Q: What does ωB97M-V/SMD//B3LYP-D4 with no outer waters and a literature proton hydration energy give for the aqueous half-reaction [Cu(C4H5NO4)(H2O)3] + e⁻ ⇌ [Cu(C4H5NO4)(H2O)]⁻ + 2 H2O (ligand, in any protonation state: iminodiacetate) (remark: this method missed its lab check; the method's mean absolute error on like measurements is 0.49 V)?
A: The standard reduction potential vs. SHE is -0.19 V.

Task: estimate the ωB97M-V/C-PCM//B3LYP-D4 with no outer waters and a literature proton hydration energy result for the aqueous half-reaction [Sn(H2O)6]⁴⁺ + 2 e⁻ ⇌ [Sn(H2O)5]²⁺ + H2O (remark: the same calculation in ωB97M-V/SMD missed its lab check).
Answer: standard reduction potential vs. SHE 2.19 V

Task: estimate the PBE0-D3(BJ)/SMD//B3LYP-D4 with no outer waters and a literature proton hydration energy result for the aqueous half-reaction [Cu(OH)3(H2O)] + e⁻ ⇌ [Cu(OH)3(H2O)]⁻ (remark: the same calculation in ωB97M-V/SMD missed its lab check; the method's mean absolute error on like measurements is 0.38 V).
Answer: standard reduction potential vs. SHE 1.20 V

Q: What does ωB97M-V/C-PCM//B3LYP-D4 with no outer waters and a literature proton hydration energy give for the aqueous half-reaction [Co(C5H7O2)(H2O)4]²⁺ + e⁻ ⇌ [Co(C5H7O2)(H2O)4]⁺ (ligand, in any protonation state: acetylacetonate) (remark: the same calculation in ωB97M-V/SMD missed its lab check; a ligand is largely a radical, so the oxidation state is only formal)?
A: The standard reduction potential vs. SHE is 1.78 V.